First-principles data

1. Ir3AgCu2 in P3m1, +1% biaxial strain in the (10-10) plane: PBEsol density of states within about 0.2 eV of the Fermi energy 0.830 states/eV per atom, energy relative to the unstrained structure 3.347 meV atom⁻¹, mean in-plane stress (negative in compression) 4.054 GPa
2. Pt2Al3 in No. 164: rev-vdW-DF2 density of states within about 0.2 eV of the Fermi energy 0.174 states/eV per atom
3. CaIr5 in No. 191: BEEF-vdW density of states within about 0.2 eV of the Fermi energy 1.479 states/eV per atom
4. NbV2P in No. 63, biaxially strained by -3% in the (001) plane: optPBE-vdW density of states within about 0.2 eV of the Fermi energy 0.579 states/eV per atom
5. Ir3CuAl3 in R3m, -2.4% biaxial strain in the (10-10) plane: r²SCAN density of states within about 0.2 eV of the Fermi energy 0.561 states/eV per atom, energy relative to the unstrained structure 22.32 meV atom⁻¹, mean in-plane stress (negative in compression) -11.06 GPa
6. ZrTaSnS6 in No. 8: r2SCAN+D3(BJ) density of states within about 0.2 eV of the Fermi energy 0.248 states/eV per atom
7. Sn3S4Te2 in No. 156: r²SCAN density of states within about 0.2 eV of the Fermi energy 0.227 states/eV per atom
8. BaPtGe2 in No. 166: PBEsol density of states within about 0.2 eV of the Fermi energy 0.371 states/eV per atom, average band velocity magnitude at EF 5.999 10⁵ m/s
9. Nb3Hf3GeSi2 in P-62m, on the lattice of Zr3Hf3GeSi2: GAM density of states within about 0.2 eV of the Fermi energy 0.566 states/eV per atom
10. 1T-niobium disulfide, pressurized to 1 GPa: HSE06+D3(BJ) density of states within about 0.2 eV of the Fermi energy 0.417 states/eV per atom, average band velocity magnitude at EF 6.113 10⁵ m/s
11. Ru3CoNiSi5 in No. 99, pressurized to 8 GPa: PBEsol density of states within about 0.2 eV of the Fermi energy 0.308 states/eV per atom
12. LaCoIr in Imma: mBEEF density of states within about 0.2 eV of the Fermi energy 0.711 states/eV per atom
13. CaAgCl6 in No. 166, using the BaAgCl6 cell parameters: LDA density of states within about 0.2 eV of the Fermi energy 0.358 states/eV per atom
14. BaAg2Pd in No. 63, +1.6% (100) biaxial strain, out-of-plane dimension fixed: vdW-DF-cx density of states within about 0.2 eV of the Fermi energy 0.364 states/eV per atom
15. CeAu2Si2 in No. 139: r²SCAN density of states within about 0.2 eV of the Fermi energy 0.994 states/eV per atom, spin polarisation in the vicinity of the Fermi level 72.68 %, largest local magnetic moment (spin contribution) 0.934 μB [experiment: ordered moment 1.29 μB (for Ce, neutron diffraction)]
16. Nb8Fe in No. 139: r²SCAN density of states within about 0.2 eV of the Fermi energy 0.945 states/eV per atom, Voigt–Reuss–Hill shear modulus 47.62 GPa, E_VRH 131.6 GPa, C11 283.1 GPa, C12 133.4 GPa, C13 137.3 GPa
17. Mg4La2PtZn in No. 38: r2SCAN+SOC density of states within about 0.2 eV of the Fermi energy 0.576 states/eV per atom
18. Eu2Zn7Al in No. 115, +2% axial strain in the [110] direction: AM05+U (remark: doubtful) density of states within about 0.2 eV of the Fermi energy 0.544 states/eV per atom
19. hexagonal Ti3Sn, +0.75% axial strain in the [0001] direction: r²SCAN (remark: doubtful: the average over energy may be far from the value at the Fermi level itself, and can even change the other way) density of states within about 0.2 eV of the Fermi energy 1.039 states/eV per atom
20. Ba2IrPdIn4 in No. 38: N12 density of states within about 0.2 eV of the Fermi energy 0.471 states/eV per atom
21. Ba3SrMg4 in No. 123, +1.5% axial strain in the [001] direction: HSE12s density of states within about 0.2 eV of the Fermi energy 0.748 states/eV per atom
22. U2RuC2 in No. 139: PBEsol density of states within about 0.2 eV of the Fermi energy 1.559 states/eV per atom, spin polarisation in the vicinity of the Fermi level 10.49 %, C11 290.5 GPa, C12 194.0 GPa, C13 105.5 GPa, C33 409.6 GPa
23. PtCo in No. 166, using the PtRu cell parameters: WC density of states within about 0.2 eV of the Fermi energy 1.169 states/eV per atom, average band velocity magnitude at EF 3.699 10⁵ m/s, spin polarisation in the vicinity of the Fermi level -66.18 %, largest local magnetic moment (spin contribution) 1.976 μB [experiment: unstrained PtCo (CuAuI type, P4/mmm): ordered moment 1.6 μB (for Co, ordered)]
24. Co2PdSi2 in No. 127: LDA density of states within about 0.2 eV of the Fermi energy 0.538 states/eV per atom
25. HfTiGe in No. 129, +3% (110) biaxial strain, out-of-plane dimension fixed: PBEsol density of states within about 0.2 eV of the Fermi energy 0.816 states/eV per atom, energy relative to the unstrained structure 32.23 meV atom⁻¹, mean in-plane stress (negative in compression) 9.458 GPa
26. Au2GaSn2 in No. 36: rev-vdW-DF2 density of states within about 0.2 eV of the Fermi energy 0.260 states/eV per atom
27. Sc4ZrFe5 in No. 123, pressurized to 6 GPa: PBEsol density of states within about 0.2 eV of the Fermi energy 1.195 states/eV per atom, largest local magnetic moment (spin contribution) 0.890 μB
28. BaVH6 in No. 148: optB88-vdW+SOC density of states within about 0.2 eV of the Fermi energy 0.634 states/eV per atom, largest local magnetic moment (spin contribution) 1.051 μB, maximum absolute m_orb over all atomic sites 0.058 μB
29. NbSnSe4, isolated sheet, in-plane εxx = εyy = +1%: r²SCAN density of states within about 0.2 eV of the Fermi energy 0.468 states/eV per atom, energy relative to the unstrained structure 1.909 meV atom⁻¹, avg. in-plane σ2D (tension > 0) 0.677 N/m
30. Bi (bismuth) in No. 62: r²SCAN density of states within about 0.2 eV of the Fermi energy 0.427 states/eV per atom, average band velocity magnitude at EF 6.259 10⁵ m/s
31. URuGa5 in P4/mmm: GAM (remark: not the ground state) density of states within about 0.2 eV of the Fermi energy 0.943 states/eV per atom, spin polarisation in the vicinity of the Fermi level 49.70 %, largest local magnetic moment (spin contribution) 2.366 μB
32. Y3TiO in No. 221, using the Y3ZrO cell parameters: r2SCAN+SOC density of states within about 0.2 eV of the Fermi energy 0.824 states/eV per atom, largest local magnetic moment (spin contribution) 1.395 μB, maximum absolute m_orb over all atomic sites 0.025 μB